Calculated properties

## AuZn3 (space group P63/mmc), (10-13) surface
r²SCAN results
surface formation energy: 0.87 J/m^2

## CdZnSe2 (space group I-42d), (110) surface
the study of adsorption in HSE06+D4 (starting from r2SCAN+rVV10's structures) results
HSE06-D4 Ead of O: 2.45 eV
HSE06-D4 Ead of S: 0.74 eV
HSE06-D4 adsorption energy of O relative to that of S: 1.72 eV

## La2NiO4 (space group Cmce)
r²SCAN results
shear elastic modulus: 69 GPa
E-modulus: 178 GPa

## Ge23O44(CO4) (space group C2, no. 5)
r2SCANh results
calculated density: 4.28 g/cm3
signed distance to the hull of all other phases (positive above): 80 meV atom⁻¹